{"compound": "CH3 on Mo(110) with 5.3 preadsorbed Cl atoms per nm²", "system": "1.12 nm² surface supercell", "method": "r2SCAN+rVV10//rev-vdW-DF2", "remark": "the same calculation in rev-vdW-DF2 missed its lab check on clean surfaces; the layer rearranges into a higher form than its reference, and a lower one may exist", "adsorption energy ΔE_ads (exothermic negative) [eV]": -1.97, "change in adsorption energy relative to the clean surface (positive = weaker binding) [eV]": 0.68}
{"compound": "BH3 adsorbed on the Ir(211) surface with 1.6 preadsorbed acetylacetonate ligands per nm²", "system": "1.82 nm² cell, acac: acetylacetonate", "method": "r2SCAN+rVV10//rev-vdW-DF2", "remark": "the same calculation in rev-vdW-DF2 missed its lab check on clean surfaces; a bond is so stretched that an adsorbate may be little more than its pieces; an adsorbed state may be short-lived; the layer has a lower arrangement that the search missed; the search may have missed a lower arrangement of the layer", "adsorption energy ΔE_ads (exothermic negative) [eV]": -2.20}
{"compound": "CH3 adsorbed on aluminum-terminated RuAl(100) after deposition of 14.9 at./nm² of aluminum", "system": "1.07 nm² surface supercell", "method": "r2SCAN+rVV10//rev-vdW-DF2", "remark": "the same calculation in rev-vdW-DF2 missed its lab check on clean surfaces; the layer is metastable", "adsorption energy ΔE_ads (exothermic negative) [eV]": -2.42, "change in adsorption energy relative to the clean surface (positive = weaker binding) [eV]": -0.30}
{"compound": "Rh(100) with adsorbed HCHO", "method": "optB88-vdW//rev-vdW-DF2", "remark": "the same calculation in rev-vdW-DF2 missed its lab check", "adsorption energy ΔE_ads (exothermic negative) [eV]": -1.44, "energy of formation from CH4(g), H2O(g) and H2(g) [eV]": 0.83}
{"compound": "SiCl4 adsorbed on Si-terminated C54-TiSi2(111) precovered with 3.7 CH3CH(CH3)O per nm²", "system": "1.36 nm² cell", "method": "optB88-vdW//rev-vdW-DF2", "remark": "the same calculation in rev-vdW-DF2 missed its lab check on clean surfaces; the surface itself rearranges", "adsorption energy ΔE_ads (exothermic negative) [eV]": -0.68, "change in adsorption energy relative to the clean surface (positive = weaker binding) [eV]": -0.19}
{"compound": "N2/m-HfO2(001) (clean surface)", "system": "molecularly adsorbed at 0.95 per nm²", "method": "RPBE-D3//r2SCAN+rVV10", "remark": "the surface is metastable, as it has a lower form", "adsorbate binding energy Eb (more negative = stronger binding) [eV]": -0.21}
{"compound": "Pt(MeCp)Me3 adsorbed on Ru(0001), with a quarter layer of O in hcp hollows (2×2)", "system": "molecularly adsorbed at 0.99 per nm²", "method": "rev-vdW-DF2", "remark": "not checked against measurements; partly dissociated, with a bond stretched by over 18%", "adsorbate binding energy Eb (more negative = stronger binding) [eV]": -1.27}
{"compound": "EtSH adsorbed on GaAs(100)-(2×2), ending in As-S pairs", "system": "coverage 0.78 per nm², intact", "method": "RPBE-D3//r2SCAN+rVV10", "remark": "not checked against measurements", "adsorbate binding energy Eb (more negative = stronger binding) [eV]": -0.53}